Fe2Co3Ni3 [P-4m2] / DFT (r2SCAN) / average DOS within approximately ±0.2 eV of the Fermi level: 0.624 states/eV per atom / spin polarisation of the electronic states near the Fermi level: -60.08 % / highest spin magnetic moment among all atomic sites: 2.966 μ_B